HSE06 (our DFT code, unrelaxed) predicts that P substituting for Si in plane 3 (site 1, 4 Si neighbors) at the a-Ti0.50Si0.50/Si interface, wide sample 1 has an energy of segregation from the bulk of -0.308 eV and an electron injection barrier shift of -0.240 eV.
HSE06 predicts that Pd hopping along Ge(for Si⁰)-Si³⁺-CH2(for O) at a Si(111)/SiO2 interface, model A (entry 45: Si-Si 2.36 Å, Si-O-Si 141°) has a total-energy change for the migration step of 0.973 eV and a migration barrier height ΔEm of 1.03 eV.
LDA (SIESTA, on a learned potential's structure, single-ζ) predicts that a Σ11(332) grain boundary in Mo with S for its tight atom has a grain boundary specific resistivity of 0.9057 fΩ m².
PET-MAD (a learned potential) gives B migration along the Si⁰-Si³⁺-O path at a rough Si(001)/SiO2 interface (entry 19, Si-Si bond length 2.35 Å, Si-O-Si angle 140°) an E_f (relative to the atom in c-Si) of 2.49 eV and a migration barrier height ΔEm of 2.00 eV.
PET-MAD (a learned potential) predicts that a (10-12) GB in ruthenium decorated with C in void 2, in a supercell 2 times the size of the base cell has an average segregation energy per defect of -0.791 eV and a GB expansion eGB of 0.210 Å.
HSE06 (VASP) gives chemisorbed oxygen on Os(0001) with -1% lattice strain an adsorption energy of atomic oxygen at 1/4 monolayer coverage of -2.27 eV and a ΔΦ at 1/4 ML of 0.04 eV.
PET-MAD (a learned potential) predicts that the Si³⁺–Si³⁺–O jump of Ga in model B of the SiO2/Si(001) interface (entry 1, 2.26 Å Si–Si bond, 123° Si–O–Si angle) has a total-energy change for the migration step of 1.91 eV and a migration barrier height ΔEm of 1.92 eV.
kinetic Monte Carlo on BEEF-vdW (VASP) gives O adsorbed on monolayer Pd on Ru(0001) after exposure to 100 L of O2 at 300 K a θO of 0.00 ML.